Simulation summary

[PBE0-D3(BJ)] gas-phase reaction SiMe(OMe)3 + HF → SiF(OMe)3 + CH4: transition-state imaginary wavenumber (magnitude) = 824 cm⁻¹, transition-state F-H bond length (bond being broken) = 1.222 Å, transition-state Si-C bond length (bond being broken) = 2.092 Å, TS C-H bond distance (bond being made) = 1.299 Å, TS Si-F bond distance (bond being made) = 2.001 Å
[rev-vdW-DF2] Ta(CH3)3(NH3)Cl2* → Ta(CH3)3Cl2* + NH3* on the N-terminated ε-TaN(10-11) surface (remark: this method missed its lab check; the barrier may be far too high, as the path may not begin at the reactant's lowest pose): transition-state energy relative to the adsorbed reactant = 1.00 eV
[ωB97M-V/C-PCM//B3LYP-D4] reaction of H3PO4 with Ge(OH)3(OGeF2(OH)) in aqueous solution to form P(O)(OH)2(OGeF2(OH)) and Ge(OH)4, solutes in molecular (undissociated) form, 1 M in pure water, implicit solvation only (remark: checked against only a few measurements): free energy of reaction ΔGr (T = 25 °C) = 23.6 kJ/mol
[r²SCAN+rVV10] hydroxylated monoclinic ZrO2(-111), with 4.5 bridging OH per nm², tetrakis(dimethylamido)hafnium adsorbed on a full inhibitor layer of trimethoxy(propyl)silane (bound by Si(nPr)(OMe)3 + H* → SiC5H13O2* + CH4O; 2.3 per nm²), 1.33 nm² cell: minimum distance between hydrogen atoms of the molecule and hydrogen atoms of the inhibitors = 1.96 Å, precursor Hf height above the top non-hydrogen atom of the undisturbed layer = 2.2 Å, net charge of the adsorbed molecule by Bader charge analysis = 0.01 e
[r²SCAN on HSE06 geometries] 4H-SiC [P63mc], interstitial Si, 4H polytype, charge +3, spin 1/2, about C3v symmetry, nucleus: C with 4 Si at 1.89 to 1.91 Å, 2.68 Å from the atom with the most spin, mean of 3 alike (remark: this charge is never the stable one; in a test radical the isotropic part was over 25% off the all-electron value): isotropic HFCC for ¹³C = 25.8 MHz, b(¹³C) (where A∥ = a + 2b) = 4.18 MHz
[harmonic transition-state theory on r²SCAN+rVV10//rev-vdW-DF2] cyclo[CH(SiH3)CHCHCHCH]* → Cp(ads) + SiH3* on the Co/Si-terminated (110) surface of CoSi2 (remark: the same calculation in rev-vdW-DF2 missed its lab check on barriers; it probably has a faster way to split): lg(k_fwd/s⁻¹) at 200 °C = -8.0, lg(k_fwd/s⁻¹) at 300 °C = -4.5, lg(k_fwd/s⁻¹) at 400 °C = -2.0, log₁₀(k_−1/s⁻¹), reverse step, per site with θ = 1 for each reacting adsorbate, T = 300 °C = -11.0, log10 of the reactive sticking probability at 300 °C = -8.6
[r²SCAN with semicore states] non-crystalline In–Ga–Zn oxide with [In]:[Ga]:[Zn] = 5:1:3, 40 In atoms, defect-free, melt-quenched sample 2 (remark: such values missed their lab check, which had only other elements; a learned potential made the glass): absolute indium-115 quadrupolar coupling C_Q averaged over all indium atoms = 213 MHz, mean absolute ¹¹⁵In C_Q of the 16 InO5 sites = 237 MHz, mean absolute ¹¹⁵In C_Q of the 23 InO6 sites = 193 MHz
[PBEsol + Landauer transport] Al substituting for Sc at the Σ11 (113)[1-10] symmetric tilt grain boundary in L12 Al3Sc, 0.9 solutes per nm² of boundary (remark: the same calculation in r2SCAN missed its lab check on pure metals' clean boundaries; may not be converged): ΔγGB (specific resistance change from the clean GB) = -0.18 fΩ m², ASR (area-specific resistance) = 1.53 fΩ m², R̄ = 46.8 %, conductance per area from the Landauer formula = 0.3059 ×10¹⁵ S/m²
[r²SCAN molecular dynamics] clean Pt(111), one impact of a neutral 6.8 eV Xe atom, impact at 45° to the surface normal on a slab at 0 K, incoming line at perpendicular distances of 0.92 and 1.05 Å from two uppermost Pt atoms (remark: not checked against measurements; one trajectory, not a mean): number of unhealed bond breaks in the slab = 0.00
[r²SCAN-D4//ωB97X-D3(BJ)] gas-phase dissociative electron attachment e⁻ + AlMe(OH2) → Al(OH2) + CH3⁻ (remark: not checked against measurements; a structure keeps a stray imaginary mode): thermodynamic threshold energy at 0 K = 2.91 eV
[HISS] a Si dangling bond (backed by two N and one O) with added H near the interface of SiO2 on Si3N4, 0.7 Å into the amorphous Si3N4 from interface 2 (remark: one site in one model; a lower structure may be missing; not checked against measurements): energy required to remove the H atom to a free neutral atom at fixed defect charge 0 = 4.11 eV, H binding energy with EF at midgap of a-Si3N4 (free-atom reference, positive = bound) = 4.11 eV, energy gain on capture of a free H atom (positive if bound), Fermi level at the a-Si3N4 conduction band minimum = 1.86 eV
[RPBE//r²SCAN+rVV10] H adsorbed on clean NiAl(110), coverage 17.3 nm⁻², reaction H(g) → H(surface), 0.92 nm² surface cell (remark: r2SCAN+rVV10 missed its lab check): mean differential reaction energy over the range from zero to this coverage = -2.28 eV